{"compound": "BaAuIn3", "space_group": "I4mm, No. 107", "system": "neutral In vacancy defect (Vac_In) (5-fold site), 25 atoms per supercell", "method": "PBEsol", "density of states within about 0.4 eV of the Fermi energy [states/eV per atom]": 0.484}
{"compound": "MgScPd5Pt", "space_group": "I212121, No. 24", "method": "HSE06", "density of states within about 0.4 eV of the Fermi energy [states/eV per atom]": 0.628, "mixing energy relative to MgScPd6 and MgScPt6 in the P4/mmm structure [meV atom⁻¹]": 6.800}
{"compound": "Nb2Mo2C3", "space_group": "C2/m, No. 12", "system": "Sc replacing Nb (Sc_Nb), 1 of 8 replaced", "method": "r2SCAN", "density of states within about 0.4 eV of the Fermi energy [states/eV per atom]": 0.380}
{"compound": "pyrite-type PdSe2", "method": "r2SCAN+rVV10", "density of states within about 0.4 eV of the Fermi energy [states/eV per atom]": 0.587}
{"compound": "WMo2C3", "space_group": "P-62m, No. 189", "system": "N replacing C (N_C), 1 of 18 replaced", "method": "r2SCAN", "density of states within about 0.4 eV of the Fermi energy [states/eV per atom]": 0.164}
{"compound": "TaNb3W3Mo", "space_group": "R3m, No. 160", "system": "neutral antisite Mo on the Nb sublattice (Mo_Nb) (next to 6 Nb and 2 W), 32 atoms per supercell", "method": "HSE06", "density of states within about 0.4 eV of the Fermi energy [states/eV per atom]": 0.598}
{"compound": "Rh2Pt7", "space_group": "P-31m, No. 162", "system": "neutral Rh vacancy defect (Vac_Rh), 27 atoms per supercell", "method": "r2SCAN", "density of states within about 0.4 eV of the Fermi energy [states/eV per atom]": 1.449}
{"compound": "BaAu4Bi", "space_group": "F-43m, No. 216", "system": "Sr replacing Ba (Sr_Ba), Sr doping level: 12.5%", "method": "PBEsol", "density of states within about 0.4 eV of the Fermi energy [states/eV per atom]": 0.301}
{"compound": "LaZn3Si", "space_group": "I4mm", "system": "neutral Zn vacancy (4-fold site), 25-atom cell", "method": "r2SCAN+SOC", "density of states within about 0.4 eV of the Fermi energy [states/eV per atom]": 0.315}
{"compound": "Rb2NaNbOF5", "space_group": "I4mm", "system": "neutral Rb vacancy, 30-atom cell", "method": "vdW-DF3-opt1", "remark": "doubtful: the average over energy may be far from the value at the Fermi level itself, and can even change the other way", "density of states within about 0.4 eV of the Fermi energy [states/eV per atom]": 0.291}
{"compound": "ZrTiTa2N4", "space_group": "Pmm2, No. 25", "system": "neutral antisite Ta on the Ti sublattice (Ta_Ti), 32 atoms per supercell", "method": "optB88-vdW", "density of states within about 0.4 eV of the Fermi energy [states/eV per atom]": 0.359}
{"compound": "Hf3AlC2 MAX phase", "space_group": "P63/mmc, No. 194", "method": "WC", "density of states within about 0.4 eV of the Fermi energy [states/eV per atom]": 0.257}